Calculated properties

LiAg4Cu in Amm2 | PET-MAD-S 1.6 (machine-learned potential) (remark: doubtful: the cell and its end members may not have kept one structure) | E_mix (ref. Ag5Cu and Li5Cu, both Amm2): -59.01 meV atom⁻¹
Li4AgCu in Amm2, No. 38 | r2SCAN (remark: doubtful: the cell and its end members may not have kept one structure) | E_mix (ref. Ag5Cu and Li5Cu, both Amm2): -88.65 meV atom⁻¹
Li3Ag2Cu in Amm2 | HSE06 (remark: doubtful: the cell and its end members may not have kept one structure) | E_mix (ref. Ag5Cu and Li5Cu, both Amm2): -133.6 meV atom⁻¹